We ran PBEsol on r²SCAN+rVV10 geometries on a free-standing brookite TiO2 nanosheet with (001) faces and 5 cation layers (indexed with a = 9.2 Å, b = 5.4 Å, c = 5.1 Å, no adsorbates) (remark: not checked against measurements; these methods wrongly put other TiO2 phases below rutile) and found that its energy relative to bulk rutile (P42/mnm) is 280.2 meV per cation and its bulk energy of the corresponding polymorph with respect to rutile (P42/mnm) is -41.9 meV per cation.